Computed values

| Formula | Space group | Theory | Result |
|---|---|---|---|
| BaAu2SiO3Se | P1, #1 | r2SCAN | enthalpy of formation -1.62 eV per atom |
| ordered Hf5Zn0.5Cd0.5 | I4/mmm, #139 | PBEsol | incompressibility 108 GPa |
| ordered Al0.5Ga1.5S3 | P1, #1 | WC | conduction-band effective mass 0.25 m₀ |
| NbSi2C3 | Imm2, #44 | PET-OMat-S (machine-learned potential) | min. optical phonon freq. at Γ (imag. as negative) 169.3 cm^-1 |